DFT results

the reaction H2* → 2 H* on Al-terminated D023-ZrAl3(110)
functional: optB88-vdW//rev-vdW-DF2
remark: the same calculation in rev-vdW-DF2 missed its lab check; DFT didn't follow the whole path
ETS − EIS, with the adsorbed reactant as initial state: 0.59 eV
transition-state energy relative to the gas-phase reactant: 0.52 eV

Si40O40N18C10H14 model of amorphous SiOCN with 11 at.% hydrogen, reaction Si-O + HBr → Si-Br + H-O of one molecule with one Si-O bond, one typical bond, r = 1.64 Å, θ(Si–O–Si) = 120°, nearest neighbors of attacked Si: 2 O and 2 C, of leaving O: 2 Si
functional: r²SCAN+rVV10
remark: not checked against measurements; the glass is a bond-switching model
insertion energy of the intact molecule from the gas phase to a site beside the bond in the empty glass: 0.89 eV

Al-site-doped AlSb (F-43m) with 5.4×10²⁰ Mg atoms per cm³ (3.12% of that sublattice), periodic doping, neutral charge state, lattice vectors held at pristine r2SCAN+rVV10 values, SOC off
functional: LAK on r²SCAN geometries
remark: not checked against measurements
conduction band energy at the L point with respect to the CBM in the pristine host: 0.216 eV
Δ(EL − Ec) of the L conduction valley on doping: 0.006 eV
Γ-valley offset from the conduction band edge in the undoped material: 0.706 eV
doping-induced shift of the Γ valley relative to the conduction band edge: 0.018 eV

clean (110) surface of InSb, reaction SiH4(g) → SiH3* + H* (dissociative adsorption; SiH3 goes to the Sb atom and H to the In atom) at two bonded surface atoms (bare In and bare Sb), A = 1.80 nm² per surface cell
functional: ωB97M-V//r²SCAN+rVV10
remark: r2SCAN+rVV10 missed its lab check on barriers
transition-state energy relative to the adsorbed state: 1.57 eV
ΔETS with reactants at infinite separation as reference: 1.22 eV
reverse barrier height Eb,rev: 0.49 eV
overall kinetic barrier (largest cumulative energy climb between any state and a later one): 1.57 eV

the reaction CH2CHCH2* → CH2CHCH* + H* on Ni/Si-terminated NiSi(010) (axes b < a < c)
functional: rev-vdW-DF2
remark: not checked against measurements
reaction energy relative to isolated adsorbed species, without coadsorbate interactions: 0.11 eV

diamond (carbon), H–B complex (H_i–B_C), net magnetization 1 μB (q = -1), 0 μB (q = -2)
functional: DD-r²SCAN
remark: the pair isn't bound at some charges
ΔQ (-1/-2): 0.32 amu^½ Å
maximum atomic displacement between charge states -1 and -2: 0.07 angstrom

polar orthorhombic (Pca21) Hf0.5Zr0.5O2 with Ca on 6.25% of the cation sites and compensating vacancies on 3.12% of the O sites, (111) film at 0% biaxial strain, one quasi-random Hf15Zr15Ca2O62 cell, uniform polarization reversal with oxygen crossing the cation planes, through Pbcm
functional: r²SCAN+rVV10
mean anion displacement relative to the cations: 0.703 angstrom
Z* of an anion averaged over its travel: -1.99 e

α-cristobalite SiO2(101) with 4.9 ≡Si-OH per nm² (one OH per surface Si bearing it), etch step (*O)SiF3 + HF(g) + NH3(g) → *OH + NH3(g) + SiF4(g) (HF breaking the last Si-O back bond, with NH3 as the proton's relay; once the site has reacted with 2 HF), surface area of 1.63 nm² per cell
functional: rev-vdW-DF2//r²SCAN+rVV10
remark: not checked against measurements; a proton is already shared or passed in the adsorbed state
initial-state coadsorption energy E_coads for both molecules (negative values indicate binding): -1.81 eV

adsorbed cobalt cluster of 5 atoms on clean α-MoO3(010), lowest total energy among the structures sampled, no cluster-surface reaction
functional: r²SCAN+rVV10
remark: this method missed its lab check; an atom lies within the surface; includes the cost of raising sunken adatoms to the surface; the flat form isn't level
energy released per atom when isolated adatoms aggregate into the cluster (positive if exothermic): -0.60 eV

PtSSe/PtSe2 heterobilayer (PtSSe on top, ordered Se-Pt-S from the bottom) at the midpoint between the AbC AcB and AbC BaC stackings, registry given bottom first, anions in caps, strained to a shared lattice constant a
functional: r²SCAN+rVV10
remark: not checked against measurements
stacking energy ΔE_stack relative to the AbC AcB registry: 22.02 meV per unit cell
van der Waals gap (distance between facing atomic planes): 3.183 angstrom
electrostatic potential jump from the vacuum below to the vacuum above: -709.9 mV

reaction Ru(C6H6)(chd)* → Ru(chd)* + C6H6* on Al-terminated RuAl(100) precovered with 16.1 H per nm², 1.61 nm² cell, chd: 1,3-cyclohexadiene
functional: optB88-vdW//rev-vdW-DF2
remark: the same calculation in rev-vdW-DF2 missed its lab check on clean surfaces' barriers; any barrier to entering the layer is left out; DFT didn't follow the whole path
transition-state energy relative to the gas-phase reactant: -0.49 eV

Ir(C2H4)2 adsorbed on Ir(100)
functional: rev-vdW-DF2
remark: this method missed its lab check; a bond is so stretched that an adsorbate may be little more than its pieces
ΔEf (vs. Ir(s), CH4(g), H2(g)): 2.18 eV

ligand-dissociation step Mo(cyclo[C(CHCH3)CHCHCHCHCH])* ⟶ Mo* + cyclo[C(CHCH3)CHCHCHCHCH]* at the Mo(110) surface
functional: harmonic transition-state theory on r²SCAN+rVV10//rev-vdW-DF2
remark: the same calculation in rev-vdW-DF2 missed its lab check on barriers; an adsorbate's ring lies on the surface, and has nearly left its metal; close to its periodic image, so may depend on the cell's size
log₁₀ of the forward rate constant kf (s⁻¹) at 200 °C: 6.5
log₁₀ of the forward rate constant kf (s⁻¹) at 300 °C: 7.7
log₁₀ of the forward rate constant kf (s⁻¹) at 400 °C: 8.5

amorphous oxide of In and Zn in the atomic ratio 1:3, O atom (bonded to 2 In and 2 Zn; 3.85 Å from the defect) at an O vacancy holding two H (charge 0; as two H on metals; the missing O was bonded to 3 In and 1 Zn; nearest metals In at 1.7 Å, Zn at 2.3 Å, In at 2.4 Å, In at 2.7 Å and In at 3.6 Å)
functional: LAK on r²SCAN geometries
remark: such values missed their lab check; a learned potential made the glass; the sign means little, as η is near 1
NQCC C_Q for ¹⁷O: 1.53 MHz

adsorbate-free W(110), Ti atom (in Cl3Ti; bonded to 3 Cl, and to 4 W of the surface) of the adsorbed product of the step TiCl4 → TiCl3* + Cl*, adsorption density 0.88 nm⁻²
functional: RPBE ΔSCF on r²SCAN+rVV10 geometries
remark: not checked against measurements; the product may have lower forms; less sure for a transition metal in a compound
EB(Ti 2p3/2) + Φ(adsorbate-free surface) − EB(Ti 2p3/2 of Ti bonded to 4 Cl in gas-phase TiCl4): -5.25 eV

bare alpha-Al2O3 (0001), surface O atom (bonded to 5 Al; 2.1 Å below the adsorbate-free surface's top heavy atom; one of 3 alike) beside reacted SiMe2Cl2 (split into C2H6ClSi (on O) and Cl (on Al)), adsorption density 0.73 nm⁻²
functional: r²SCAN on r²SCAN+rVV10 geometries
remark: other products may be lower
O Bader charge (ground state): -1.70 e
QTAIM charge of O in the presence of the core hole, including the hole's charge: -0.99 e
peak-to-peak variation of the initial-state oxygen 1s shift among like atoms: 0.28 eV

amorphous oxide of Ga and Zn in the atomic ratio 5:1, O atom (bonded to 3 Ga; 3.45 Å from the defect) at an O vacancy with two H 2.7 and 4.2 Å away (charge +2; as one H on metal and a hydroxyl; the missing O was bonded to 3 Ga; the metals nearest to the vacant site are Ga at 2.0 Å, Ga at 2.1 Å, Ga at 2.4 Å, Ga at 2.8 Å and Ga at 3.4 Å)
functional: r2SCAN
remark: such values missed their lab check; a learned potential made the glass
NQCC C_Q for ¹⁷O: 5.76 MHz
electric-field-gradient (EFG) asymmetry η: 0.32

the aqueous cleavage of the Si-N bond of Si(OSi(OH)3)(OH)2-NHSiH3 (a cluster model of nitride with silica on it) by HO2⁻ (keeping its O-O bond), 3 further explicit waters, etchant at 1 mol/L, associative path
functional: ωB97M-V/SMD//B3LYP-D4
remark: this method missed its lab check
Gibbs free energy of association of the separated reactants into the reactant complex at 25 °C: -19.4 kJ mol⁻¹
ΔG‡(TS1) vs. separated reactants (Si–O formation, 25 °C): 9.3 kJ mol⁻¹
relative free energy ΔG of the adduct IM1 at 25 °C (separated reactants taken as zero): -6.0 kJ mol⁻¹
free energy of the hydrogen-transfer transition state TS2 with respect to the isolated reactants at 25 °C: 21.9 kJ mol⁻¹
Gibbs free energy of the second intermediate (adduct) relative to the separated reactants at 25 °C: -8.8 kJ mol⁻¹
Gibbs free energy change from the isolated reactants to transition state 3 (silicon–nitrogen bond scission) at 25 °C: 0.4 kJ mol⁻¹

(OH + H)/Ge(100)-(2×1) (one pair per dimer, all OH on one side of the row), Ga atom (in C2H6Ga; bonded to 2 C, and to 2 O of the surface) of the adsorbed product of the step O-H* + GaMe3 → O-GaMe2* + CH4, adsorption density 0.78 nm⁻²
functional: HSE06 ΔSCF on r²SCAN+rVV10 geometries
remark: its lab check passed, but had no case like this; its calibration, in a metal, may not carry over; the product may have lower forms
Ga 2p3/2 binding energy (referenced to the vacuum level of the adsorbate-free surface, calibrated to one measured line): 1121.58 eV

gas-phase dissociative ionization e⁻ + TaCl3(OiPr)2 → TaCl2(OiPr)2 + Cl⁺ + 2 e⁻
functional: PBE0-D3(BJ)//ωB97X-D3(BJ)
remark: not checked against measurements
reaction threshold energy from thermochemistry at 0 K: 17.18 eV

the reaction HCOOH* → COOH* + H* on Ru(10-15) precovered with 8.9 O per nm², 1.35 nm² cell
functional: rev-vdW-DF2
remark: this method missed its lab check on clean surfaces' barriers; the layer rearranges into a higher form than its reference, and a lower one may exist; the search may have missed a lower arrangement of the layer; the clean surface's value is doubtful
difference in gas-referenced transition-state energy between the covered and clean surfaces (covered − clean): 1.14 eV

(-111)-oriented monoclinic HfO2 after surface hydroxylation (2.3 × 10¹⁴ terminal and 2.3 × 10¹⁴ bridging OH groups/cm²), N atom (in C9H16HfN2; bonded to 2 C and Hf, and to Hf of the surface; N-C 1.48 Å, N-Hf 2.23 Å, N-surface Hf 2.44 Å) of the adsorbed product of the step O-Hf(C5H5)(NMe2)2* + O → O-Hf(C5H5)(NMe2)(NMeCH2)* + OH (earlier: HfCp(NMe2)3 binds at O-H and loses NMe2 as HNMe2), adsorption density 0.76 nm⁻²
functional: PBEsol ΔSCF on r²SCAN+rVV10 geometries
remark: not checked against measurements; the product may have lower forms
core-level shift of N 1s, referenced to N bonded to 2 C and Hf in isolated HfCp(NMe2)3, mean of 3 such atoms: 0.19 eV

Si3N4 on polar GaN surfaces, N atom (bonded to 2 Si at 1.73 Å and 1 Ga at 1.94 Å; 2.6 Å from the defect's centre; 1.2 Å into the amorphous Si3N4 from the interface at the Ga face (0001) of GaN) at an N vacancy (charge 0; spin moment 1 μB; 3.4 Å into the amorphous Si3N4 from the interface at the Ga face (0001) of GaN) in a stack
functional: PBEsol ΔSCF on HSE06 geometries
remark: atoms' shifts narrowly missed their lab check; one small model of the interface
initial-state part of the defect-induced N 1s BE shift (same atom, with vs. without the defect): 0.36 eV
final-state component of the N 1s CLS vs. the same atom in the defect-free cell: -0.21 eV

aqueous [Fe(C2H4NO2)2(H2O)2] complex, octahedral, quintet, ligand bound by 2 amine N and 2 carboxyl O; ligand, in any protonation state: glycinate
functional: B3LYP-D4/C-PCM with 12 explicit outer waters
remark: a structure keeps a stray imaginary mode
average bond distance between Fe and the carboxyl O of the ligand: 2.153 angstrom
average Fe–N(amino) bond distance: 2.200 angstrom
d_avg(Fe–OH₂): 2.203 angstrom
total number of HBs donated to the outer solvating waters: 6
number of H-bonds accepted from outer-shell waters: 6

VSi2 (space group P6222), interstitial P, most stable site, P next to 4 Si and 4 V, P taken from PH3 with release of H2
functional: r2SCAN
remark: not checked against measurements
solution energy without ZPE correction: 4.05 eV
solution energy E_sol including zero-point energy: 3.89 eV

2H-aluminium nitride, Ca–B complex (Ca_Al–B_Al), charge +1, spin 1, about C1 symmetry, nucleus: Al with 4 N at 1.87 to 1.90 Å, 4.31 Å from the atom with the most spin
functional: HSE06
remark: the isotropic part lacks core polarization
isotropic ²⁷Al HFCC: -14.5 MHz
axial part b of the aluminum-27 hyperfine interaction (A∥ = A_iso + 2b): 0.52 MHz

N2H4* → NH2NH* + H* on Rh(111) already carrying 9.9 × 10¹⁴ CO/cm², in-plane cell area 1.01 nm²
functional: harmonic transition-state theory on rev-vdW-DF2
remark: this method missed its lab check on clean surfaces' barriers; any barrier to entering the layer is left out
log10(reaction probability per collision from the gas) at 300 °C, site blocking by the layer ignored: 0.0

(10-14) surface of MnCl2, reaction Mn(CH3COO)* + Cl* → Mn vacancy + MnCl(CH3COO)(g) at a top Mn atom (originally bonded to 5 Cl), surface area of 1.58 nm² per cell
functional: RPBE//r²SCAN+rVV10
remark: not checked against measurements
E_des of the etch product: 0.79 eV

single HF on free-standing 1L 1H-MoS2 (one molecule) with a one-ring hole of three Mo and three S columns, in a dissociated chemisorbed configuration
functional: r²SCAN+rVV10
remark: one such state, which may not be the lowest
maximum atomic displacement in the sheet: 0.30 angstrom
net magnetic moment: 0.00 Bohr magnetons

NH2/NH-terminated β-Si3N4(0001) (6.0 NH2 nm⁻², 6.0 NH nm⁻²), band of the less bonded N-H stretch of hydrogen-bonded NH2 bonded to Hf and Si (one mode per cell) at the reacting site before the step N-HfCl2(NH2)* + NH3 → N-HfCl(NH2)2* + HCl (earlier: HfCl4 binds at N-H and loses Cl as HCl, then NH3 replaces the grafted group's Cl with NH2, releasing HCl), in-plane cell area of 1.5 nm²
functional: PBEsol
remark: such values missed their lab check in r2SCAN+rVV10
ω_harm: 3398 1/cm

4H-carborundum, vacancy–Mg complex (Vac_Si–Mg_Si), Si(k) and Si(k) sites, total magnetization 0 μ_B (q = 0) and 1 μ_B (q = -1), metastable structure at q = -1
functional: DD-r²SCAN
remark: the same atoms are lower as another defect; the spin is unsure; may be a broken-symmetry spin state; from an extrapolated curve; such barriers missed their lab check, and real ones can be far lower
ΔEb for hole capture, q = -1 (classical, from potential energy curves along the configuration coordinate): 1.19 eV

initially adsorbate-free p(2×2) asymmetric-dimer Si(100) slab with Cl added at an areal density of 13.5 nm⁻², one impact of a neutral 25 eV Ar atom, incidence along the surface normal, lateral distance 1.76 Å to the Cl atom 2.7 Å below the top and 1.50 Å to the Si atom 7.7 Å below the top, slab temperature 0 K, at peak projectile force
functional: PBEsol on r²SCAN geometries
remark: not checked against measurements; one trajectory, not a mean
potential energy change ΔE_pot from the resting slab and far-off projectile: 12.26 eV